Q: What does PBEsol give for the ZnO (101̄0) surface (film thickness 11.2 Å)?
A: The surface energy is 1.00 J/m².

Q: What does LDA give for the orthorhombic CoP (100) surface (film thickness 10.0 Å)?
A: The calculated band gap is 0.00 eV.

Q: What does r2SCAN give for B substituting for Si (site 1 of 5) in CSi5 (space group P-6m2) (10% B)?
A: The lattice constant a is 3.433 Å, the lattice constant c is 18.01 Å, the mean distance from the doped site to its nearest neighbour is 1.666 Å and the change in volume per atom is -8.174 %.

Task: estimate the r2SCAN result for a neutral Ir vacancy in SrIr2 (space group Fd-3m) (24-atom cell).
Answer: mean outward shift of the defect site's first shell of neighbours 0.094 Å and largest shift of a host atom 0.156 Å

Q: What does PBE give for the ordered TaAs₀.₅P₀.₅ (010) surface (space group Imm2) (film thickness 8.5 Å)?
A: The work function is 4.70 eV.

Task: estimate the rev-vdW-DF2 result for Co_V in VOCl (space group Pmmn) (25% Co-doped).
Answer: density of states within about 0.4 eV of the Fermi level 0.645 states/eV per atom, spin polarisation near the Fermi level 55.48 %, net spin moment of the cell 7.618 μB and largest spin moment on one atom 2.348 μB

Task: estimate the PBEsol result for Nb₆AlAu (space group Pm3̄).
Answer: density 9.440 g/cm³, mean distance to the nearest neighbour 2.649 Å, lattice constant a 5.161 Å, mean distance from Au to its 12 nearest neighbours 2.887 Å and mean distance from Al to its 12 nearest neighbours 2.883 Å

Q: What does PBEsol give for the (11-20) surface of AgCrSeTe (space group R3m) (6.5 Å film)?
A: The ionization potential is 5.07 eV.

Task: estimate the PBE+D3(BJ) result for V_Se[0] (site 1 of 4) in NbW₂MoSe₈ (space group Pmm2) (24-atom supercell, referenced to the pure elements).
Answer: defect formation energy 3.40 eV

Q: What does PBEsol give for the (100) surface of FeCo3 (space group P2/m) (8.4 Å film)?
A: The surface energy is 2.90 J/m².

Task: estimate the PBEsol result for I_S in a sheet of TaS₂ (1 out of 24) (remark: doubtful).
Answer: work function 5.96 eV

Task: estimate the optB86b-vdW result for TiCo₄Al (space group F4̄3m).
Answer: density of states within about 0.4 eV of the Fermi level 1.305 states/eV per atom

Task: estimate the MACE-MPA-0 (machine-learned potential) result for a neutral Ag interstitial in 4H-Ag (space group P63/mmc) (36-atom cell, from the pure elements).
Answer: defect formation energy 3.29 eV

Task: estimate the rev-vdW-DF2 result for As_Se (next to 2 Ge and 1 Sn) in ordered Sn₀.₅Ge₀.₅Se₂ (space group P2/m) (1 out of 16).
Answer: density of states within about 0.4 eV of the Fermi level 0.322 states/eV per atom

Q: What does PBE give for La₃Mg (space group Pm3̄m)?
A: The density of states within about 0.2 eV of the Fermi level is 1.287 states/eV per atom.

Task: estimate the PBE result for V_O[0] in rutile-type ZrO₂ (24 atoms per supercell).
Answer: mean outward shift of the defect site's first shell of neighbours 0.003 Å and largest shift of a host atom 0.066 Å

Task: estimate the LDA result for the ordered NiGe₀.₅Si₀.₅ (001) surface (space group P2₁/m) (film thickness 11.3 Å).
Answer: work function 4.56 eV

Q: What does HSE06@PBE give for the Na₃AsS₄ (001) surface (space group P4̄2₁c) (film thickness 18.0 Å)?
A: The calculated band gap is 2.72 eV.

Task: estimate the revTPSS result for a neutral H interstitial in trigonal Te (space group P3221) (27-atom cell).
Answer: calculated gap between filled and empty levels 0.000 eV

Task: estimate the LDA result for a two-dimensional crystal of ZrSe₃ (space group P2₁/m) (2 layers thick).
Answer: calculated smallest direct gap 0.450 eV

Q: What does GFN1-xTB (tight binding) give for a sheet of W3Se5S (remark: doubtful: the cell and its end members may not have kept one structure)?
A: The energy of mixing from WS2 and WSe2 as such sheets is -1.892 meV/atom.

Q: What does RPBE give for the Cu3Au-type TiZn₃ (111) surface (film thickness 8.9 Å)?
A: The work function is 3.22 eV.

Q: What does GW (G₀W₀@PBE) give for AlInGaB₃N₃P₃ (space group P3)?
A: The calculated band gap is 1.39 eV.

Task: estimate the PBEsol result for Cu_Li[0] (site 2 of 2) in Li₂CuMoWO₈ (space group P1) (26 atoms per supercell) (remark: doubtful: the moment doesn't fit the electron count, so bands are partly filled on this k-mesh).
Answer: net spin moment of the cell 0.706 μB and largest spin moment on one atom 0.456 μB